RPBE//r2SCAN+rVV10 gives the reaction Cl* + H* → HCl(g) (recombinative desorption; both atoms leave one Ge atom) with both atoms from the first of two neighbouring top atoms that aren't dimerised (GeH-Cl and SnH-H) on otherwise H-covered Ge(001)-2×1 (2.56 nm² cell) (remark: not checked against measurements) a reaction energy (to the separated products) of 0.59 eV, a reaction energy (to the adsorbed products, before desorption) of 0.55 eV and a desorption energy of the gaseous product of 0.05 eV.
DFT-PBEsol predicts that Al self-diffusion along the Σ7 (321)[-111] symmetric tilt grain boundary in fcc Al (remark: the same calculation in r2SCAN missed its lab check) has a formation energy of the Al vacancy of 0.36 eV and a formation energy of the Al self-interstitial of 0.36 eV.
ωB97M-V//ωB97X-D3(BJ) predicts that the gas-phase dissociative ionization e⁻ + Si(tBu)Cl3 → Si(tBu)Cl2 + Cl⁺ + 2 e⁻ (remark: not checked against measurements) has a thermochemical threshold energy at 0 K of 17.87 eV.
r2SCAN+rVV10//rev-vdW-DF2 predicts that the reaction TiCl2* → TiCl* + Cl* on Al-terminated γ-TiAl(110) (remark: this method puts whole depositions too far uphill; the energy of spin polarization is rev-vdW-DF2's; the slab's lower magnetic state isn't used) has a reaction energy (each species adsorbed separately) of 0.91 eV.
RPBE//rev-vdW-DF2 gives the reaction Mo((CH3)3CN)2(N(CH3)2)2* + H* → Mo((CH3)3CN)2(N(CH3)2)* + HN(CH3)2* on Mo/N-terminated β-Mo2N(001) (remark: the program warned about an electronic state; the saddle is only one stage's, and another may be higher; DFT didn't follow the whole path) an activation barrier from the separately adsorbed reactants of 1.62 eV.
RPBE + defect scattering theory gives N in an interstitial position in tetragonal MoSi2 [I4/mmm, No. 139] (remark: not checked against measurements; only the initial slope, as a whole at.% may add far less) a residual resistivity in the dilute limit (averaged over directions) of 109 μΩ cm per at.%.
r2SCAN+rVV10 predicts that the etch step (*O)3Si(CH3) + HCl(g) → (*O)3SiCl + CH4(g) (HCl replacing CH3) on α-cristobalite SiO2(101) with 4.9 Si-CH3 per nm² (1.63 nm² cell) has a computed gap of the thin slab with its surface states (before the step) of 6.68 eV, a computed gap of the thin slab with its surface states (at the transition state) of 5.27 eV and a computed gap of the thin slab with its surface states (after the step, with any gaseous product gone) of 6.77 eV.
ωB97M-V/SMD//B3LYP-D4 predicts that the reaction in which H2O2 in water oxidizes the germanium–tin bond of the GeSn model cluster GeF3-SnH3 (3 further explicit waters, etchant at 1 mol/L, multistep oxidation) (remark: this method missed its lab check) has a Gibbs energy of the reactant complex relative to the separated reactants (25 °C) of 25.2 kJ/mol, a Gibbs energy of the first intermediate relative to the separated reactants (with the bond whole, 25 °C) of 25.3 kJ/mol, a Gibbs energy of the second transition state relative to the separated reactants (Ge-O forms and Sn-O breaks, 25 °C) of 34.7 kJ/mol, a Gibbs energy of the second intermediate relative to the separated reactants (adduct, 25 °C) of 29.7 kJ/mol, a Gibbs energy of the third transition state relative to the separated reactants (Sn-O forms, Ge-Sn breaks and Ge-O breaks, 25 °C) of 74.5 kJ/mol and a Gibbs energy of the third intermediate relative to the separated reactants (with the bond broken and nothing in its place, 25 °C) of 21.1 kJ/mol.
DFT (LDA) gives the perovskite modification of NaTaO3 ((001) film at 0% biaxial strain, space group Pnma) (remark: not checked against measurements) a strain energy relative to the stress-free cell of -0.2 meV per formula unit and a mean in-plane stress (positive if tensile) of -0.1 GPa.
DFT-r2SCAN gives a N vacancy adjacent to Zr replacing Al in 2H-AlN (in its lowest form at each charge) (remark: not checked against measurements) a transition level above valence band (+1/0) of 2.70 eV, a pressure coefficient of the transition level's height above the valence band (+1/0) of 3 meV/GPa and a pressure coefficient of the transition level's depth below the conduction band (+1/0) of 39 meV/GPa.
TASK on r2SCAN geometries gives InGaZnO4 (R3m) containing 1.4×10²¹ cm⁻³ of Nb_In defects (11.1% of In sites) (crystal with Ga and Zn in separate layers, periodic array of neutral dopants, at the undoped r2SCAN lattice, site symmetry m, no spin-orbit coupling) (remark: not checked against measurements; another form is close in energy, and other methods may prefer it; dopant states pin the Fermi level, so the carrier count is an estimate) a shift on doping of the lowest level into which the conduction band edge splits (majority spin) of -0.052 eV, a spectral weight of the lowest level into which the conduction band edge splits (majority spin) of 74 %, a shift on doping of the second-lowest level into which the conduction band edge splits (majority spin) of 0.288 eV and a spectral weight of the second-lowest level into which the conduction band edge splits (majority spin) of 24 %.
optB88-vdW//rev-vdW-DF2 predicts that the reaction Al(CH3)F2* → AlF2* + CH3* on Mo(321) (remark: this method puts whole depositions too far uphill) has a reaction energy (each species adsorbed separately) of -0.44 eV.
harmonic transition-state theory on r2SCAN+rVV10//rev-vdW-DF2 gives the reaction CHOH* → CH* + OH* on Si-terminated MnP-type RhSi(011) (axes b < a < c) (remark: the same calculation in rev-vdW-DF2 missed its lab check on barriers) a log10 of the forward rate constant in s⁻¹ (200 °C) of 7.9, a log10 of the forward rate constant in s⁻¹ (300 °C) of 8.7, a log10 of the forward rate constant in s⁻¹ (400 °C) of 9.3 and a log10 of the backward rate constant in s⁻¹ (300 °C, per site at unit coverages) of -0.5.
DFT-PBEsol predicts that wurtzite AlN co-doped with Ca (12.5% of cation sites) and Ge (12.5% of cation sites) (stress-free, one quasi-random Al36Ca6Ge6N48 cell) has a longitudinal sound speed along c at open circuit of 9.34 km/s.
HSE06-D3(BJ)//r2SCAN+rVV10 predicts that the etch step (*N)2(*NH)Si(OH) + HF(g) → (*N)2SiF(OH)···*NH2 (HF adding across the Si-N back bond (to *NH)) on β-Si3N4(0001) with 6.0 NH2 and 6.0 NH per nm² (1.50 nm² cell) has a computed gap of the thin slab with its surface states (before the step) of 4.39 eV, a highest occupied level of the slab (before the step, relative to vacuum) of -5.08 eV, a lowest unoccupied level of the slab (before the step, relative to vacuum) of -0.69 eV and a computed gap of the thin slab with its surface states (with the products adsorbed) of 4.23 eV.
DFT-PBEsol gives epsilon-TiH2 (r2SCAN structure) a ballistic conductance per area (across the (001) plane) of 0.524 ×10¹⁵ S/m², a ballistic conductance per area (across the (100) plane) of 0.509 ×10¹⁵ S/m², a ballistic conductance per area (across the (110) plane) of 0.487 ×10¹⁵ S/m², a ballistic conductance per area (across the (101) plane) of 0.515 ×10¹⁵ S/m² and a ballistic conductance per area (across the (111) plane) of 0.508 ×10¹⁵ S/m².
DFT-HSE06 gives an intact O2 molecule in the interstitial space of amorphous In–Ga–Zn oxide (In/Ga/Zn = 1/2/1) (at a site beside a void where it rests at charge 0 as a triplet O2 molecule, with O bonded to In at 2.59 Å, and O bonded to In at 2.45 Å, Fermi level at the conduction band minimum, against O2 gas) (remark: a learned potential made the glass; not checked against measurements, and a related check on crystals missed; without dispersion; one site in one model) a formation energy (charge 0) of 0.74 eV and a formation energy (charge -2) of -1.15 eV.
r2SCAN+rVV10 predicts that gadolinium-doped Hf0.5Zr0.5O2, monoclinic P21/c polymorph, 6.25% cation-site substitution, 1.56% of O sites vacant as compensation (clamped to the polar phase's (111) plane at +3% biaxial strain, in its own lowest orientation, one quasi-random Hf15Zr15Gd2O63 cell) has a density of 8.073 g/cm³ and an effective polar phonon frequency of 332 cm-1.
PBE0-D3(BJ)//ωB97X-D3(BJ) predicts that the gas-phase dissociative electron attachment e⁻ + Ru(MeCp)(NH2) → Ru(MeCp) + NH2⁻ (remark: not checked against measurements) has a thermochemical threshold energy at 0 K of 3.38 eV.
r2SCAN+rVV10 predicts that a bilayer of α-In2Se3-type In2S3 (fourfold side up) on α-In2Se3-type In2S3 (fourfold side down) sliding from AbBcA BaCcB to AbBcA CbAaC stacking (sites lettered from the bottom, anions in capitals) (remark: not checked against measurements; a layer's own planes slip at some shifts, so it may keep its form only by symmetry) has an energy of a shear domain wall (Frenkel-Kontorova model) of 0.766 eV/nm, an energy of a tensile domain wall (Frenkel-Kontorova model) of 1.371 eV/nm and a width of a tensile domain wall (Frenkel-Kontorova model) of 6.40 nm.
DD-PBE0 predicts that N occupying the oxygen site in a-InGaZnO4 (at an O site originally bonded to Ga at 1.88 Å, Zn at 2.06 Å, Ga at 2.15 Å, In at 2.18 Å, Fermi level at the conduction band minimum, against ½N2 and ½O2) (remark: a learned potential made the glass; not checked against measurements, and a related check on crystals missed; one site in one model; may include the glass's own relaxation; includes a lasting rearrangement of the glass) has a formation energy (charge +1) of 6.03 eV.
binary-encounter-Bethe (BEB) theory on Hartree-Fock orbitals with an ωB97M-V threshold gives gaseous ZnH(NEtMe) (name: (ethylmethylamido)hydridozinc) (remark: not checked against measurements) a peak total electron-impact ionization cross section of 13.7 Å² and an electron energy at the peak of the ionization cross section of 78 eV.
r2SCAN + T-matrix and Boltzmann transport gives C replacing O in sapphire (Al2O3) (charge +4, C relaxed off the site, like an interstitial beside a vacancy, no free-carrier scattering, 1e20 defects/cm³, averaged over directions) (remark: this method missed its lab check on dopants that give free carriers) a lattice thermal conductivity at 300 K (with only the defect's mass change) of 39.4 W/(m K).
scalar-relativistic r2SCAN predicts that the V + Ir system (two neutral atoms in free space) (lowest electronic state found, the interaction energy over the bare nuclei's repulsion) (remark: not checked against measurements) has a screening function (0.3 Å apart) of 0.116, a screening function (0.35 Å apart) of 0.0902, a screening function (0.4 Å apart) of 0.0703, a screening function (0.45 Å apart) of 0.0554, a screening function (0.5 Å apart) of 0.0442 and a screening function (0.6 Å apart) of 0.0291.